DFT-PBEsol run on monoclinic SbB3O6 (C2) finished: mean atomic volume = 11.1 Å³ per atom
PET-MAD-S 1.6+D3(BJ) (machine-learned potential) run on Zn2SeTe (P-4m2), +2% uniaxial strain along [110] (remark: without LO-TO splitting) finished: maximum zone-center phonon frequency (no LO-TO splitting) = 201 cm-1
DFT-PBE run on tetragonal Rb2Sn2H5Br (P4/mmm), at p = 1 GPa finished: lattice parameter a = 4.522 Å, unit-cell edge length c = 10.43 Å, calculated density = 3.841 g/cc, mean nearest-neighbour (NN) spacing = 2.452 Å, distance from tin to the closest atom in its first coordination shell = 2.036 Å, d_max from Sn to its first coordination shell = 2.263 Å
DFT-PBE run on orthorhombic GeSi3O8 (Cmmm), -0.8% (001) biaxial strain finished: calculated energy gap = 4.00 eV
PET-MAD-S 1.6 (machine-learned potential) run on NbSiC2 (P3m1), +2.4% uniaxial strain along [0001] finished: mean atomic volume = 12.4 Å³ per atom
DFT-PBE run on monoclinic Be3Zn3S4Se2 (Cm), under uniaxial strain of +1% in the [001] direction, other dimensions fixed finished: conduction-band effective mass = 0.22 m₀
r2SCAN+rVV10 run on monoclinic PbSi2S (Cm), at p = 4.5 GPa (remark: doubtful) finished: density of states N(E) averaged over approximately EF ± 0.4 eV = 0.278 states/eV per atom
DFT-PBE run on BaSrNI (R3m) (remark: doubtful) finished: direction-averaged hole mass mh (harmonic mean) = 6.550 m₀
DFT-PBEsol run on orthorhombic RuCoPdNi (Pmmm), +3% biaxial (001) strain at constant perpendicular cell length finished: density of states N(E) averaged over approximately EF ± 0.2 eV = 1.311 states/eV per atom, spin polarization around the Fermi energy = -28.68 %, maximum local spin moment = 1.973 μB
SevenNet-0 (machine-learned potential) run on trigonal HfTa2C3 (P-3m1) finished: K0 = 293 GPa
DFT-r2SCAN run on trigonal Si2GeSn (P3m1), under uniaxial strain of +1.5% in the [0001] direction finished: density of states N(E) averaged over approximately EF ± 0.2 eV = 0.074 states/eV per atom, strain energy per atom = 2.513 meV atom⁻¹, uniaxial stress (tension positive) = 2.244 GPa
revTPSS run on monoclinic Cd2Al3GaS8 (C2) finished: conduction-band effective mass = 0.26 m₀
PET-MAD-S 1.6 (machine-learned potential) run on rhombohedral Ge3Si3N8 (R3) finished: heat of formation = -0.66 eV per atom
DFT-r2SCAN run on orthorhombic Hf3TiN4 (Pmm2) finished: lattice parameter a = 3.093 Å, lattice constant b = 5.351 Å, unit-cell edge length c = 5.349 Å, calculated density = 11.99 g/cc, mean nearest-neighbour (NN) spacing = 2.220 Å, distance from titanium to the closest atom in its first coordination shell = 2.210 Å
r2SCAN+rVV10 run on Pt2S3Se (P3m1), on the lattice of Sn2S3Se finished: calculated smallest direct gap = 1.109 eV
DFT-r2SCAN run on hexagonal TaVN2 (P-6m2), +2% biaxial (0001) strain at constant perpendicular cell length finished: lowest zone-centre optic mode frequency (negative when imaginary) = 208.9 cm-1